| compound | case | method | remark | result |
|---|---|---|---|---|
| ZrC/InAlAs$_{2}$(110) Schottky contact | - | DFT (r2SCAN) | - | interfacial energy 0.31 J m-2 |
| 2D heterostructure WTeS/ZrS$_{2}$ | - | r2SCAN+rVV10 with HSE06 band edges | - | conduction band offset (WTeS relative to ZrS$_{2}$) 0.599 eV |
| P63/mmc InGaO3(0001) on Cmc21 Si2N2O(100) | - | r2SCAN+rVV10 with HSE06 band edges | - | valence band offset (InGaO$_{3}$ relative to Si$_{2}$N$_{2}$O) -1.38 eV; conduction band offset (InGaO$_{3}$ relative to Si$_{2}$N$_{2}$O) -4.73 eV |
| P42/mnm IrO2(110) on Fm-3m NaBr(100) | - | r2SCAN+rVV10 | this method failed a lab check: work of separation | interfacial work of separation 0.89 J m-2 |
| AlInN$_{2}$(100) [wurtzite (11-20)] covered by CdCN$_{2}$(11$\bar{2}$0) | - | r2SCAN+rVV10 with HSE06 band edges | - | valence band offset (CdCN$_{2}$ relative to AlInN$_{2}$) -0.79 eV; conduction band offset (CdCN$_{2}$ relative to AlInN$_{2}$) 0.29 eV |
| Pmc21 AlGaN2(010) on Im-3m W(100) | - | r2SCAN+rVV10 | this method missed its lab check | out-of-plane ε$_{∞}$ of the film 4.75 |
| In(001) deposited on ZnIn$_{2}$Se$_{4}$(100) | - | r2SCAN+rVV10 | - | minimum distance across the interface d$_{min}$ 2.79 Å; interface dipole Δ -1.18 eV |
| Pd(001) on top of SrSnO$_{3}$(001) | - | r2SCAN+rVV10 | - | interfacial spacing d 1.61 Å |
| interstitial O at the type-A CoSi$_{2}$(111)/Si(111) interface | 1.95×10¹⁴/cm² | DFT (r2SCAN) | the contact is strongly strained; a lone dopant may differ; an idealized interface; this method failed its lab check | energy difference, interstitial in the Si interior minus principal interface site 0.25 eV; energy of an interstitial at the interface relative to the main interface site 0.00 eV; dopant energy on the Co sublattice deep inside CoSi$_{2}$, relative to the primary interface site 1.58 eV; E$_{rel}$ of an interstitial in the CoSi$_{2}$ interior vs. the main interface site 1.58 eV |
| W(110) on top of BaO-ended BaZrO$_{3}$(001) | - | r2SCAN+rVV10 | the interface didn't stay intact | interfacial spacing d 2.39 Å |
| CdSe$_{1-x}$Te$_{x}$ (x = 0.0625)/GaSb interface, (110) orientation, at the in-plane lattice constant of GaSb | - | HSE06+SOC | - | valence band offset (CdSe$_{0.9375}$Te$_{0.0625}$ relative to GaSb) -1.360 eV; theoretical E$_{g}$(CdSe$_{0.9375}$Te$_{0.0625}$) 1.303 eV; theoretical E$_{g}$(GaSb) 0.593 eV |
| Ta(110) on top of SrO(001) | - | r2SCAN+rVV10 | - | interfacial spacing d 2.40 Å |